Y3InO (No. 194), Se-for-O substitution, 1/6 substitution
functional: HSE06
substitutional energy: 3.9 eV